According to DFT (r2SCAN), a Zn atom (bonded to 4 O; to 5 O without the defect; 2.53 Å from the defect) at an O vacancy (charge 0; the missing O was bonded to 2 In and 2 Zn; nearest metals In at 1.5 Å, In at 2.0 Å, Zn at 2.5 Å, Zn at 2.9 Å and Zn at 3.0 Å) in amorphous In-Zn-O with In:Zn = 1:3 (remark: not checked against measurements; a learned potential made the glass; includes a lasting rearrangement of the glass; with the core hole its sign may differ) has an initial-state ΔBE(Zn 1s) vs. the Zn mean in the defect-free film of 0.33 eV and an initial-state Zn 1s core-level binding energy shift relative to the same atom in the defect-free structure of 0.34 eV.